ωB97M-V/C-PCM//B3LYP-D4 gives the wet-etch scission of the Si-N bond in the silicon oxynitride cluster Si(OSiH3)(NH2)2-NHSiH3 by HF plus H3PO4 (extra explicit H2O: 3, etchant: 1 mol/L, preassociated, mechanism: associative) (remark: this method missed its lab check) a ΔG for forming the fourth intermediate, an adduct, from the isolated reactants at 25 °C of -90.9 kJ/mol, a G(TS5, Si–N cleavage) − G(separated reactants) at 25 °C of -58.8 kJ/mol and a Gibbs free energy of the product complex relative to the separated reactants at 25 °C of -57.8 kJ/mol.